First-principles data

transition-state theory on rev-vdW-DF2//r2SCAN+rVV10 gives the reaction O-H* + MoO2Br2 → O-MoO2Br* + HBr on a-SiO$_2$ with an OH site density of 4.1 sites/nm² (10 Pa gas pressure, 1.45 nm² cell) (remark: not checked against measurements; one patch of a glass that a learned potential made; the slab has a lower form) a Arrhenius activation energy of desorption of the gaseous product (250 °C) of 0.26 eV and a log10 of the rate constant of desorption of the gaseous product in s⁻¹ (250 °C) of 12.4.